Calculated properties

Ba2Sr7CaMg2 (space group I4mm) was studied in GGA-PBEsol, where its longitudinal wave speed c<sub>L</sub> in a polycrystal equals 2.894 km s⁻¹, its transverse wave speed c<sub>T</sub> in a polycrystalline solid equals 1.658 km s⁻¹ and its Debye characteristic temperature from elastic data equals 152.2 K.

In<sub>2</sub>LaMg<sub>2</sub>YZn<sub>4</sub> (space group C222) was studied in HSE, where its longitudinal wave speed c<sub>L</sub> in a polycrystal equals 4.239 km s⁻¹, its transverse wave speed c<sub>T</sub> in a polycrystalline solid equals 2.355 km s⁻¹ and its Debye characteristic temperature from elastic data equals 278.5 K.

Within PET-OMAD-S (machine-learned potential), BaLa3Pd (space group Pm-3m) is found to have a longitudinal wave speed c<sub>L</sub> in a polycrystal of 3.201 km s⁻¹, a transverse wave speed c<sub>T</sub> in a polycrystalline solid of 1.597 km s⁻¹ and a Debye characteristic temperature from elastic data of 157.4 K.

Within r²SCAN, Gd<sub>2</sub>MnNi<sub>2</sub> (space group Immm) is found to have a longitudinal wave speed c<sub>L</sub> in a polycrystal of 3.530 km s⁻¹, a transverse wave speed c<sub>T</sub> in a polycrystalline solid of 1.514 km s⁻¹ and a Debye characteristic temperature from elastic data of 190.7 K.

Within GGA-PBEsol, K2NaBi (space group F-43m) is found to have a longitudinal wave speed c<sub>L</sub> in a polycrystal of 2.574 km s⁻¹, a transverse wave speed c<sub>T</sub> in a polycrystalline solid of 1.399 km s⁻¹ and a Debye characteristic temperature from elastic data of 143.0 K.

BaScMg (space group Imma) was studied in GGA-PBEsol, where its longitudinal wave speed c<sub>L</sub> in a polycrystal equals 3.266 km s⁻¹, its transverse wave speed c<sub>T</sub> in a polycrystalline solid equals 1.623 km s⁻¹ and its Debye characteristic temperature from elastic data equals 169.4 K.

FeNiSb (space group P-62m) was studied in GGA-PBEsol (remark: not the ground state), where its longitudinal wave speed c<sub>L</sub> in a polycrystal equals 4.481 km s⁻¹, its transverse wave speed c<sub>T</sub> in a polycrystalline solid equals 1.828 km s⁻¹ and its Debye characteristic temperature from elastic data equals 252.5 K.

Within GGA-PBEsol, Nb<sub>3</sub>Rh (space group P4/mmm) is found to have a longitudinal wave speed c<sub>L</sub> in a polycrystal of 5.670 km s⁻¹, a transverse wave speed c<sub>T</sub> in a polycrystalline solid of 2.728 km s⁻¹ and a Debye characteristic temperature from elastic data of 359.5 K.

CuInSc (space group F-43m) was studied in SevenNet-l3i5 (machine-learned potential), where its longitudinal wave speed c<sub>L</sub> in a polycrystal equals 3.766 km s⁻¹, its transverse wave speed c<sub>T</sub> in a polycrystalline solid equals 1.630 km s⁻¹ and its Debye characteristic temperature from elastic data equals 199.9 K.

Within HSE03, NbNi<sub>2</sub>V (space group Imma) is found to have a longitudinal wave speed c<sub>L</sub> in a polycrystal of 6.065 km s⁻¹, a transverse wave speed c<sub>T</sub> in a polycrystalline solid of 2.906 km s⁻¹ and a Debye characteristic temperature from elastic data of 413.4 K.

B<sub>4</sub>GaN<sub>3</sub>P<sub>2</sub> (space group Imm2) was studied in GGA-PBEsol, where its longitudinal wave speed c<sub>L</sub> in a polycrystal equals 9.863 km s⁻¹, its transverse wave speed c<sub>T</sub> in a polycrystalline solid equals 5.775 km s⁻¹ and its Debye characteristic temperature from elastic data equals 908.2 K.

Within GGA-PBEsol, C<sub>3</sub>MoW<sub>2</sub> (space group Cm) is found to have a longitudinal wave speed c<sub>L</sub> in a polycrystal of 7.575 km s⁻¹, a transverse wave speed c<sub>T</sub> in a polycrystalline solid of 4.579 km s⁻¹ and a Debye characteristic temperature from elastic data of 693.8 K.

antiperovskite Co<sub>3</sub>NPd was studied in PET-OMat-S (machine-learned potential), where its longitudinal wave speed c<sub>L</sub> in a polycrystal equals 5.930 km s⁻¹, its transverse wave speed c<sub>T</sub> in a polycrystalline solid equals 3.120 km s⁻¹ and its Debye characteristic temperature from elastic data equals 467.7 K.

Within PET-MAD-S 1.6 (machine-learned potential), Rb2MgZnF6 (space group Fm-3m) is found to have a longitudinal wave speed c<sub>L</sub> in a polycrystal of 5.443 km s⁻¹, a transverse wave speed c<sub>T</sub> in a polycrystalline solid of 3.120 km s⁻¹ and a Debye characteristic temperature from elastic data of 432.6 K.

monoclinic ordered Sr0.5Ca0.5YAu2Zn2 (space group #12) was studied in r²SCAN, where its longitudinal wave speed c<sub>L</sub> in a polycrystal equals 3.422 km s⁻¹, its transverse wave speed c<sub>T</sub> in a polycrystalline solid equals 1.679 km s⁻¹ and its Debye characteristic temperature from elastic data equals 199.7 K.

Within PET-MAD-S 1.6 (machine-learned potential), CaCl<sub>6</sub>Zr (space group Fm-3m) is found to have a longitudinal wave speed c<sub>L</sub> in a polycrystal of 4.397 km s⁻¹, a transverse wave speed c<sub>T</sub> in a polycrystalline solid of 1.957 km s⁻¹ and a Debye characteristic temperature from elastic data of 200.4 K.